Calculations on CrSb3S8 (#166) with rVV10 yield a lattice constant a of 7.395 Å and a lattice constant c of 17.47 Å.

With r²SCAN, we obtain for the O_N defect (site 6 of 7) in Hf5ZrVN7 (#160) (dopant: O, 4.76%) a lattice constant a of 3.202 Å, a lattice constant c of 53.93 Å and a mean distance from the doped site to its 6 nearest neighbours of 2.362 Å.

With r²SCAN, we obtain for the Ga_Si defect (site 1 of 3) in Ti3Mo2Si3C8 (#156) (dopant: Ga, 16.7%) a lattice constant a of 3.200 Å, a lattice constant c of 21.91 Å, a mean distance from the doped site to its 4 nearest neighbours of 2.012 Å and a change in volume per atom of 1.185 %.

Calculations on the Sb_Se defect in Ni3Se4O10Cl2 (#12) (1 out of 8) with r²SCAN (remark: not the ground state) yield a lattice constant a of 7.334 Å, a lattice constant b of 13.83 Å, a lattice constant c of 5.714 Å, a mean distance from the doped site to its 3 nearest neighbours of 1.925 Å and a change in volume per atom of 0.837 %.